DFT results

## m-hafnium(IV) oxide, F_O–Ti_Hf pair, charge -1, spin 1, on the O site with 3 Hf at a mean 2.08 Å, about C1 symmetry, nucleus: Hf with 7 O at 2.07 to 2.27 Å, 3.31 Å from the atom with the most spin
r2SCAN on HSE06 geometries results
remark: hardly checked against measurements for such a metal; the isotropic part lacks core polarization
A_iso(¹⁷⁷Hf): 2.37 MHz
axial part (A∥ − A_iso)/2 of the ¹⁷⁷Hf hyperfine tensor: -0.07 MHz

## hafnium zirconate (space group Pc), C_O–V_O pair, polar orthorhombic phase, Hf and Zr in alternate (001) planes, charge -1, spin 1/2, on the O site with 1 Hf and 2 Zr at a mean 2.11 Å and the O site with 2 Hf and 2 Zr at a mean 2.19 Å, about C1 symmetry, nucleus: Hf with 6 O at 2.09 to 2.29 Å and 1 C at 2.15 Å, 6.35 Å from the atom with the most spin
DD-PBE0 on HSE06 geometries results
remark: this charge is never the stable one; the isotropic part lacks core polarization
A_iso(¹⁷⁷Hf): 41.1 MHz
axial part (A∥ − A_iso)/2 of the ¹⁷⁷Hf hyperfine tensor: 1.47 MHz